KO8RbTc2 (space group I-4) was studied in WC (remark: doubtful), where its hole mass (harmonic mean over directions) equals 5.801 m_e.
Within DFT-r2SCAN, the point defect Fe_W (site 1 of 2) in C3W2Zr2 (space group R3m) (1 out of 8) is found to have a density of states within about 0.4 eV of the Fermi level of 0.356 states/eV per atom, a spin polarisation near the Fermi level of -7.23 %, a net spin moment of the cell of 2.715 μB and a largest spin moment on one atom of 2.559 μB.
Within DFT-PBE, AlAs4Ga2In (space group R3m) is found to have a volume of 25 Å³/atom.
A sheet of Ga3Se2S was studied in DFT-PBE, where its electron affinity equals 4.0 eV.
A 2D sheet of BiSbSeTe2 (space group C2/m) (2-layer slab) was studied in optB86b-vdW, where its calculated smallest direct gap equals 0.470 eV.
Within DFT (LDA), IrRu3Se8 (space group R-3) is found to have a volume of 18 Å³/atom.
The point defect Nb_Ti in O4TiZr (space group Pmma) (12.5% Nb substitution) was studied in DFT-PBEsol, where its lattice constant a equals 3.908 Å, its lattice constant b equals 3.895 Å, its lattice constant c equals 10.15 Å, its mean distance from the doped site to its 6 nearest neighbours equals 1.990 Å and its change in volume per atom equals 0.795 %.
Within SevenNet-l3i5 (machine-learned potential), the (100) surface of AlSb (space group I-4m2) (5.5 Å thick) is found to have a surface energy of 0.2 J/m2.